At the level of a collision-limit estimate on ωB97M-V//PBE0-D3(BJ), the gas-phase reaction In(SiCl3)Cl2 → InCl2 + SiCl3 (remark: not checked against measurements) shows a log10 of an upper bound on the high-pressure rate constant in s⁻¹ (200 °C) of -8.4 and a log10 of an upper bound on the high-pressure rate constant in s⁻¹ (400 °C) of -0.2.
According to rev-vdW-DF2, Si2H6 adsorbed on Si-terminated CoSi2(111) precovered with 2.7 Me-amd per nm² (1.49 nm² cell, Me-amd: N,N'-dimethylacetamidinate) (remark: the layer has a lower arrangement that the search missed) has a longest Si-H bond length within the adsorbate of 1.50 Å and a Si-Si bond length within the adsorbate of 2.35 Å.
At the PBEsol on HSE06 geometries level, the Hg_Si defect in zinc blende Si0.5Ge0.5 (F-43m) (an ordered alloy, charge +1, spin 3/2, about Td symmetry, nucleus: Hg with 4 Ge at 2.59 to 2.60 Å, part of the defect and with the most spin) (remark: the ground state is unsure; probably depends on the cell's size; sensitive to the k-mesh; the isotropic part lacks core polarization) shows an isotropic ¹⁹⁹Hg hyperfine coupling a of -126 MHz and an axial ¹⁹⁹Hg hyperfine coupling b (A∥ = a + 2b) of 0.00 MHz.
At the PBEsol ΔSCF on r²SCAN geometries level, a Ta atom (bonded to 5 N at 2.08 to 2.75 Å and 1 Cl at 2.48 Å; bonded to the added Cl; in the electrode's outer plane) at Cl on O's site (2.2 Å into the monoclinic HfO2(001) from the electrode's outer plane) in a stack of (001)-oriented monoclinic HfO2 between (001)-oriented TaN electrodes (remark: atoms' shifts narrowly missed their lab check; one small model of the interface; the stack has a lower, rebuilt form) shows a difference of the Ta 4f binding energy from that of gaseous TaF5 (the solid's counted from the Fermi level, and the gas's from the vacuum level) of -11.28 eV, a core-level Ta 4f binding-energy shift (relative to the mean line inside the electrode without the defect) of 0.23 eV, an initial-state part of the Ta 4f shift (relative to the mean line inside the electrode without the defect) of 0.19 eV and a final-state (screening) part of the Ta 4f shift (relative to the mean line inside the electrode without the defect) of 0.04 eV.
According to r2SCAN, positive (interstitial-type) Frank partial with an Be interstitial in Si (Fd-3m) (Burgers vector 1/3⟨111⟩, line along ⟨110⟩, fault plane (111), core structure: 5/7 ring, with every atom fourfold, one defect per 15.4 Å of line) (remark: this method missed its lab check) has a binding energy to the dislocation (positive if they attract, Fermi level 0.16 eV above the valence band) of 0.98 eV and a binding energy to the dislocation (positive if they attract, Fermi level 0.42 eV above the valence band) of 1.24 eV.
At the RPBE//r²SCAN+rVV10 level, the ligand transfer F* + SiBr4 → Br* + SiFBr3, which hands Br to a top Al atom (originally bonded to 2 O and 2 F) on fluorinated α-Al2O3(0001), with 10.2 F per nm² (1.37 nm² cell) (remark: not checked against measurements; the starting site has a lower form) shows an adsorption energy before reaction (negative if bound) of 0.59 eV, a reaction energy (from the separated reactants to the separated products) of -0.19 eV, a reaction energy (from the separated reactants to the adsorbed products, before desorption) of 0.19 eV and a desorption energy of the gaseous product of -0.38 eV.
At the PBEsol on HSE06 geometries level, the W_Hf defect in polar orthorhombic HfO2 (Pca21) (charge -3, spin 1/2, about C1 symmetry, nucleus: Hf with 8 O at 2.03 to 2.86 Å, 3.7 Å from the atom with the most spin) (remark: hardly checked against measurements for such a metal; the electron may be partly the host's own; the isotropic part lacks core polarization) shows an isotropic ¹⁷⁷Hf hyperfine coupling a of 19.1 MHz and an axial ¹⁷⁷Hf hyperfine coupling b (A∥ = a + 2b) of 0.83 MHz.
According to rev-vdW-DF2, the band of the symmetric N-H stretch of NH2 bonded to Hf (one mode per cell) at the reacting site before the step N-Hf(NH2)(NEtMe)2* + NH3 → N-Hf(NH2)2(NEtMe)* + HNEtMe (earlier: Hf(NEtMe)4 binds at N-H and loses NEtMe as HNEtMe, then NH3 replaces the grafted group's NEtMe with NH2, releasing HNEtMe) on β-Si3N4(0001) with 6.0 NH2 and 6.0 NH per nm² (1.5 nm² cell) (remark: such values missed their lab check in r2SCAN+rVV10) has a harmonic wavenumber of 3374 cm-1.
At the HSE06 level, the Mo monovacancy in 2% biaxially tensile-strained freestanding single-layer 2H-MoS2 (remark: the spin is unsure; may be a broken-symmetry spin state; such sites, shapes and spins missed their lab check) shows a net spin moment (charge 0) of 0.0 μB.
At the rev-vdW-DF2 level, CHCCCH* dissociation to 2 CHC* on Rh(100) shows a C-C distance in the transition state (breaking bond) of 1.86 Å, a magnitude of the transition state's imaginary frequency (rigid slab) of 531 cm-1, a net Bader charge on the adsorbate in the transition state of -0.65 e and a zero-point correction to the forward barrier of -0.07 eV.
At the r2SCAN level, an O atom (bonded to 3 Ga; 3.97 Å from the defect) at interstitial H (charge -1; as a hydroxyl; nearest metals Ga at 2.4 Å, Ga at 2.5 Å, Ga at 2.8 Å, Ga at 3.0 Å and Ga at 3.0 Å) in amorphous Ga2O3 (remark: such values missed their lab check; a learned potential made the glass; metals trap two of the electrons; includes a lasting rearrangement of the glass) shows a quadrupole coupling C_Q of ¹⁷O of 5.96 MHz and a field-gradient asymmetry η of 0.33.
At the ωB97M-V//ωB97X-D3(BJ) level, the gas-phase reaction Ta(CH3O)Br4 + CH3OH → Ta(CH3O)2Br3 + HBr shows a Eckart tunneling factor at the highest transition state (100 °C) of 1, a Eckart tunneling factor at the highest transition state (200 °C) of 1, a Eckart tunneling factor at the highest transition state (300 °C) of 1 and a Eckart tunneling factor at the highest transition state (400 °C) of 1.
According to HSE06, a vacancy of Ge next to interstitial H in diamond-cubic Ge (Fd-3m) (at the measured lattice, charge 0, spin 1/2, about Cs symmetry, nucleus: Ge with 4 Ge at 2.45 to 2.48 Å, 2.48 Å from the atom with the most spin, mean of 2 alike) (remark: probably depends on the cell's size; sensitive to the k-mesh; rough, as it's sensitive to the k-mesh; the isotropic part lacks core polarization) has an isotropic ⁷³Ge hyperfine coupling a of -6.06 MHz and an axial ⁷³Ge hyperfine coupling b (A∥ = a + 2b) of -2.42 MHz.
At the ωB97M-V/SMD//B3LYP-D4 level, the second intermediate in the aqueous cleavage of the Si-N bond of Si(OSiH3)3-NHSiH3 (a cluster model of silicon oxynitride) by HF2⁻ with NH4⁺ (3 further explicit waters, etchant at 1 mol/L, its parts already together, associative path; at this point: adduct) shows a Si-N Wiberg bond order (bond to the leaving group) of 0.44, an intrinsic atomic orbital charge on the central Si of 1.88 e, an intrinsic atomic orbital charge on the leaving N of -0.94 e and a Si-F Wiberg bond order (new bond) of 0.48.
According to PBEsol, the band of the antisymmetric N-C stretch of CH3 bonded to N (mixed with the rock of CH3 bonded to N; the higher in wavenumber of 2 such; one mode per cell) at the reacting site after the step O-HfCl3* + Me2NNH2 → O-HfCl2(NHNMe2)* + HCl (earlier: HfCl4 binds at O-H and loses Cl as HCl) on α-cristobalite SiO2(101) surface with 4.9 single silanol groups per nm² (1.6 nm² cell) (remark: not checked against measurements; the product may have lower forms; rough, from few k-points) has an infrared intensity (per cell, summed over both in-plane directions) of 1.3 km/mol.
At the transition-state theory with Eckart tunneling on r²SCAN-D4//ωB97X-D3(BJ) level, the gas-phase ligand exchange Ta(N(CH3)2)5 + Si2H6 → TaH(N(CH3)2)4 + CH3N(CH3)SiH2SiH3 (remark: not checked against measurements) shows a log10 of the rate constant in cm³ molecule⁻¹ s⁻¹ (100 °C, high-pressure limit) of -22.0, a log10 of the rate constant in cm³ molecule⁻¹ s⁻¹ (200 °C, high-pressure limit) of -20.7, a log10 of the rate constant in cm³ molecule⁻¹ s⁻¹ (300 °C, high-pressure limit) of -19.8 and a log10 of the rate constant in cm³ molecule⁻¹ s⁻¹ (400 °C, high-pressure limit) of -19.2.